Simulation summary

* Ag4Zn5Al in P4/mmm, (110) surface, 5.9 Å film: DFT (r2SCAN) work function Φ 4.4 eV
* Ba2CaAu3Sn4 intermetallic in P-4m2, no. 115, neutral point defect Ba_i, cell size N_atoms = 30: DFT (PBEsol) electronic density of states near the Fermi level (within about 0.4 eV) 0.413 states/eV per atom
* IrPt3 in Pm-3m, Ni substituting for Ir, 1 in 8: SevenNet-l3i5 (machine-learned potential) ΔE_sub -0.7 eV
* VMnFeCo intermetallic in F-43m, no. 216, (110) surface, slab thickness = 8.0 Å: DFT (r2SCAN) (remark: doubtful) work function Φ 4.7 eV
* tantalum tungsten nitride (Ta2WN3) in P-6m2, no. 187, (11-20) surface, slab thickness = 8.7 Å: DFT (PBEsol) electronic density of states near the Fermi level (within about 0.2 eV) 0.376 states/eV per atom
* Mg2Pd2Ga3 intermetallic in C2/m, no. 12, (001) surface, slab thickness = 6.2 Å: r2SCAN+SOC work function Φ 4.3 eV
* barium calcium copper silicide (BaCaCu2Si2) in P-3m1, no. 164, neutral point defect Si_Cu, cell size N_atoms = 24: optPBE-vdW electronic density of states near the Fermi level (within about 0.4 eV) 0.515 states/eV per atom
* ZrSSe in P2/m, no. 10, freestanding sheet, 2-layer-thick film: r2SCAN+D3(BJ) computed band gap E_g 0.9 eV [observed: ZrSSe (P-3m1): band gap 1.46 eV (single crystal, n-type, approximate)]